{"formula": "SrHI3O9", "sg": "P21/c", "case": "at the r2SCAN geometry", "xc": "GLLB-SC", "calculated lowest direct bandgap [eV]": 5.38}
{"formula": "CuB2O4", "sg": "I-42d", "xc": "r2SCAN0", "calculated lowest direct bandgap [eV]": 5.39, "measured": "optical gap = 3.8 eV (onset of charge-transfer absorption; weaker crystal-field absorption at 1.35-2.5 eV)"}
{"formula": "mullite-type Bi2Fe4O9", "case": "using the r2SCAN+U-optimized structure", "xc": "LC-ωPBE", "calculated lowest direct bandgap [eV]": 8.88, "measured": "Bi2Fe4O9 (Pbam): smallest direct gap = 2.8 eV (film, optical)"}
{"formula": "ScSI", "sg": "Pmmn", "case": "on the r2SCAN+rVV10 structure", "xc": "B3LYP", "remark": "it relaxed far from the starting structure", "calculated lowest direct bandgap [eV]": 3.08}